Q: What does TM give for ordered PuAs0.75P0.25 in Pm-3m?
A: The near-Fermi-level density of states (DOS, window half-width ≈ 0.2 eV) is 3.291 states/eV per atom, the spin polarisation near the Fermi level is 98.12 % and the largest local magnetic moment (spin contribution) is 4.915 μB.

Task: estimate the MS-PBEl result for Y2ScIrAl3Sn2 in Amm2.
Answer: near-Fermi-level density of states (DOS, window half-width ≈ 0.2 eV) 0.272 states/eV per atom

Q: What does PBEsol give for CrFe3Te4 in P-43m?
A: The near-Fermi-level density of states (DOS, window half-width ≈ 0.2 eV) is 1.261 states/eV per atom, the spin polarisation near the Fermi level is -55.18 % and the largest local magnetic moment (spin contribution) is 2.282 μB.

Q: What does r2SCAN give for Cu3AsS4 in P-43m (-1% (111) biaxial strain)?
A: The near-Fermi-level density of states (DOS, window half-width ≈ 0.2 eV) is 0.254 states/eV per atom, the strain energy is 1.935 meV atom⁻¹ and the average in-plane stress (σxx + σyy)/2 (tensile > 0) is -1.568 GPa.

Q: What does r2SCAN give for LaNiAl in C2/m (shear strain of +1.12% between the [010] and [100] directions)?
A: The near-Fermi-level density of states (DOS, window half-width ≈ 0.2 eV) is 0.455 states/eV per atom, the strain energy is 0.439 meV atom⁻¹ and the τ_shear is 0.601 GPa.

Task: estimate the PBEsol result for CaCuAs in P-6m2.
Answer: near-Fermi-level density of states (DOS, window half-width ≈ 0.2 eV) 0.282 states/eV per atom, Fermi-surface average of vF 4.225 10⁵ m/s, GH 42.89 GPa, VRH-averaged elastic modulus E 107.5 GPa, elastic stiffness c11 169.8 GPa and elastic stiffness c12 66.59 GPa

Task: estimate the r2SCAN result for Mn3Fe3PtNi in P4mm.
Answer: near-Fermi-level density of states (DOS, window half-width ≈ 0.2 eV) 0.586 states/eV per atom, spin polarisation near the Fermi level -47.82 % and largest local magnetic moment (spin contribution) 3.769 μB

Q: What does HISS give for Ba2Zn2Sn in C2/c (fixed Ba2Au2Sn cell)?
A: The near-Fermi-level density of states (DOS, window half-width ≈ 0.2 eV) is 0.558 states/eV per atom.

Task: estimate the PBEsol result for Pt2ZnPb2 in P-3m1.
Answer: near-Fermi-level density of states (DOS, window half-width ≈ 0.2 eV) 0.421 states/eV per atom

Q: What does r2SCAN give for Ag2Cu2Al in Imm2?
A: The near-Fermi-level density of states (DOS, window half-width ≈ 0.2 eV) is 0.257 states/eV per atom.

Task: estimate the PBEsol+D3 result for Au2In2Sb in P-3m1 (-2% (0001) biaxial strain) (remark: doubtful).
Answer: near-Fermi-level density of states (DOS, window half-width ≈ 0.2 eV) 0.371 states/eV per atom

Q: What does HISS give for Cu2CoSn in F-43m (fixed Au2CoSn cell)?
A: The near-Fermi-level density of states (DOS, window half-width ≈ 0.2 eV) is 0.201 states/eV per atom, the spin polarisation near the Fermi level is -3.74 % and the largest local magnetic moment (spin contribution) is 2.031 μB.

Q: What does LAK give for YNi2Zn in Pmma?
A: The near-Fermi-level density of states (DOS, window half-width ≈ 0.2 eV) is 0.678 states/eV per atom.

Task: estimate the HSEsol result for W2Ru5Ni in Amm2.
Answer: near-Fermi-level density of states (DOS, window half-width ≈ 0.2 eV) 0.424 states/eV per atom

Task: estimate the MVS result for V6GaFe in Pm-3.
Answer: near-Fermi-level density of states (DOS, window half-width ≈ 0.2 eV) 0.850 states/eV per atom

Q: What does PBEsol give for V5Se2S2 in C2/m (+2.4% (001) biaxial strain)?
A: The near-Fermi-level density of states (DOS, window half-width ≈ 0.2 eV) is 0.684 states/eV per atom, the strain energy is 13.18 meV atom⁻¹ and the average in-plane stress (σxx + σyy)/2 (tensile > 0) is 5.911 GPa.